DFT results

Compound  Space group  Case  Functional  Remark  Result
(0001)-oriented β-Si$_{3}$N$_{4}$ with 6.0 NH$_{2}$ and 6.0 NH surface species per nm²  -  band of the bend of NH bonded to two Si (the highest in wavenumber of 4 such; one mode per cell) at the reacting site after the step N-H* + Si(nPr)Cl3 → N-Si(nPr)Cl2* + HCl, 1.5 nm² cell  rev-vdW-DF2  such values missed their lab check in r2SCAN+rVV10; the product may have lower forms  harmonic frequency ω 1268 cm^-1
c-Si  -  N$_{Si}$-Sn$_{Si}$ complex, charge +1, C3v symmetry, local vibrational mode: the only one, 2-fold degenerate  DFT-r2SCAN  may depend on the cell's size and k-points  harmonic frequency ω 525 cm^-1
OH-terminated α-cristobalite SiO$_{2}$(101) with 4.9 single Si-OH groups per nm²  -  band of the scissor of SiH2 bonded to two O (one mode per cell) at the reacting site after the step O-SiH3* + H2O → O-SiH2(OH)* + H2 (earlier: SiH3(NiPr2) binds at O-H and loses NiPr2 as HNiPr2), 1.6 nm² cell  rev-vdW-DF2  such values missed their lab check in r2SCAN+rVV10; the product may have lower forms  harmonic frequency ω 943 cm^-1
wurtzite GaN  #186  Sc$_{Ga}$-H$_{i}$ complex, charge +1, Cs symmetry, local vibrational mode: the 4th highest of 5, mostly of atoms other than the defect's H, in a phonon gap  DFT-r2SCAN  its lab check passed, but had no case like this  harmonic frequency ω 507 cm^-1; ω$_{harm}$ (defect H → D) 496 cm^-1; harmonic LVM frequency for ¹⁵N instead of ¹⁴N at one nitrogen located 1.02 Å from the defect hydrogen 496 cm^-1